First-principles data

K<sub>2</sub>Li<sub>2</sub>HfSe<sub>4</sub> (No. 12) / HSE06 hybrid DFT / cell parameter a 14.98 Å / cell length b 4.032 Å / lattice parameter c 7.738 Å / density ρ 4.443 g/cm^3 / average distance from each atom to its closest neighbor 2.689 Å / conventional unit-cell parameter β 110.3 degrees